Simulation summary

* AgCuAlGaSe$_4$ (Pm): B1WC mixing energy relative to AgCuAl$_2$Se$_4$ and AgCuGa$_2$Se$_4$ in the Amm2 structure 0.621 meV per atom